DFT results

Calculations on a 2D form of monoclinic SnPt₂O₆ (C2/m) (1 layer) with GW (G0W0@PBEsol) yield a calculated band gap of 3.93 eV.
Calculations on hexagonal MnNi₅ (P6̄2m) with r2SCAN meta-GGA yield a calculated band gap of 0.00 eV.